First-principles data

| formula | space group | system | theory | remark | result |
|---|---|---|---|---|---|
| aqueous Ge–Si oxidation reaction between H2O2 and the Ge(OH)F2–SiH3 molecular cluster model of SiGe | - | microsolvated by 3 additional H2O, c(etchant) = 1 mol/L, oxidation in multiple steps | LC-ωPBE-D3(BJ)/SMD//B3LYP-D4 | this method missed its lab check; the change with temperature is unreliable; ωB97M-V's barriers for Ge and SiGe are far above those from measured etch rates | log10 of the reaction rate per bond in 1/s from the Eyring equation at 80 °C with 1 M etchant -2.9 |
| beta-Ga2O3 | - | hydrogen–iron complex (H_{i}–Fe_{Ga}), charge 0, spin 2, on the Ga site with 6 O at a mean 2.00 Å, about C1 symmetry, nucleus: O with 3 Ga at 1.85 to 2.08 Å and 1 Fe at 2.07 Å, 2.07 Å from the atom with the most spin | HSE06 | - | ¹⁷O HFC principal value Aii (lowest in magnitude) -7.53 MHz; intermediate-magnitude principal value of the ¹⁷O hyperfine tensor -7.80 MHz; largest-magnitude principal value of the ¹⁷O hyperfine tensor -12.9 MHz; core correction A1c to the ¹⁷O Fermi-contact hyperfine coupling 1.23 MHz |
| indium gallium oxide (amorphous, 1 In per 2 Ga) | - | O atom (bonded to 3 In at 2.08 to 2.15 Å), sample 3, generated by quenching, no defect introduced | HSE06 on r²SCAN geometries | such values missed their lab check; a learned potential made the glass | NQCC C_Q for ¹⁷O 5.27 MHz |
| single Co adatom on Cu(100) with Ga in a quarter of its top layer | - | - | r²SCAN+rVV10 | the added element's arrangement is assumed | nearest-neighbour distance to Cu at the saddle point for the most facile hop 2.30 angstrom; vertical distance above the clean surface's outermost atom at the saddle of the minimum-barrier hop 1.76 angstrom; Bader charge at the saddle point for the most favorable hop 0.13 e; magnitude of the adatom's Hirshfeld magnetic moment (spin only) at the easiest hop's transition state 2.13 μ_B |
| stibnite Sb2S3 | - | molybdenum in an interstitial position, using elemental reference phases for the atomic chemical potentials | r²SCAN+rVV10 with HSE06 band edges | a lower state may be missing; not checked against measurements | formation energy (EF = Eg/2) 0.58 eV; most stable charge state with the Fermi level at midgap 3 e |
| hydroxylated (-111) face of monoclinic-phase HfO2 bearing 2.3 terminal and 2.3 bridging OH groups per square nanometer | - | surface O atom (bonded to H and Hf, and to Al of the adsorbate; 0.1 Å above the adsorbate-free surface's top heavy atom) beside the adsorbed product of the step O-H* + AlMe3 → O-AlMe2* + CH4, areal coverage of 0.76 per square nanometer | r²SCAN on r²SCAN+rVV10 geometries | the product may have lower forms | Bader charge on O in the ground state -1.41 e; O Bader charge (core-hole state, incl. hole charge) -0.92 e |
| periclase (MgO) | - | scandium–gallium complex (Sc_{Mg}–Ga_{Mg}), lowest-energy structure taken separately for each charge | HSE06 | not checked against measurements | acceptor ionization energy (0/-1) 6.42 eV; dε(0/-1)/dP, referenced to the VBM 26 meV/GPa; pressure coefficient of the energy separation from the (0/-1) level up to the CBM 38 meV/GPa |
| wurtzite AlN | P6_3mc | lithium–carbon complex (Li_{Al}–C_{N}), charge 0, spin 1/2, about Cs symmetry, nucleus: Al with 4 N at 1.86 to 2.04 Å, 3.21 Å from the atom with the most spin, mean of 2 alike | PBEsol on HSE06 geometries | this charge is never the stable one; the isotropic part lacks core polarization | isotropic component of the aluminum-27 hyperfine interaction 30.3 MHz; ²⁷Al anisotropic hyperfine constant b (A∥ = a + 2b) 3.46 MHz |